Simulation summary

| compound | space group | case | functional | remark | surface formation energy with respect to the bulk and H2 molecules [J/m²] |
|---|---|---|---|---|---|
| SnGe2 | C2/m | (100) surface, 9.0 Å film, hydrogen-capped | r2SCAN+rVV10 | doubtful: it includes the strain energy of another functional's geometry | 0.831 |
| SiSn(001) slab | I2_13 | 10.7 Å thick hydrogen-passivated film | HSE06 | doubtful: it includes the strain energy of another functional's geometry | -0.047 |
| Si(110) slab | P2_1/m | 9.7 Å thick hydrogen-passivated film | PET-OMAD-S (machine-learned potential) | - | 0.079 |
| SnGe3(11-20) slab | R3m | 4.2 Å thick hydrogen-passivated film | PET-MAD-S 1.6 (machine-learned potential) | - | 0.425 |